Calculations on an isolated sheet of VSnS₄ with vdW-DF-cx (remark: doubtful) yield a spin polarisation near the Fermi level of 62.08 % and a largest spin moment on one atom of 0.822 μB. Calculations on HfTa₂MoC₄ in R3m (uniaxially strained by -1.5% along [1-100]) with GGA-PBEsol yield a density of states within about 0.2 eV of the Fermi level of 0.312 states/eV per atom, an energy relative to the unstrained cell of 3.894 meV/atom and a uniaxial stress, positive in tension of -7.511 GPa. Calculations on MgCdZnO3 in P21 (-1.5% biaxial strain in the (001) plane) with r²SCAN yield an energy relative to the unstrained cell of 3.121 meV/atom and a mean in-plane stress, positive in tension of -2.439 GPa. Calculations on TaWCo₃Cu in R3m (ε_biax = +0.5% in the (0001) plane) with MACE-MPA-0 (machine-learned potential) yield a volume of 12.6 Å³/atom. With GGA-PBE, we obtain for an isolated sheet of BiSbS₃ (constrained to the BiSbSe₃ lattice) (remark: doubtful) an electron affinity of 5.68 eV. Calculations on L10 PdZn (uniaxially strained by +2% along [100]) with GGA-PBEsol yield a density of states within about 0.2 eV of the Fermi level of 0.241 states/eV per atom, a mean Fermi velocity of 9.830 10⁵ m/s, an energy relative to the unstrained cell of 2.567 meV/atom and a uniaxial stress, positive in tension of 2.689 GPa. Calculations on 4H-germanium (ε_biax = -3% in the (0001) plane) with rSCAN yield an energy relative to the unstrained cell of 25.85 meV/atom and a mean in-plane stress, positive in tension of -6.333 GPa. With rev-vdW-DF2, we obtain for ordered Cd₀.₇₅Zn₀.₂₅Te in P3m1 a hole mass (harmonic mean over directions) of 0.125 m_e, a shear modulus (Hill average) of 13.84 GPa, a Young's modulus (Hill average) of 37.11 GPa, an elastic constant C11 of 57.58 GPa and an elastic constant C12 of 31.17 GPa.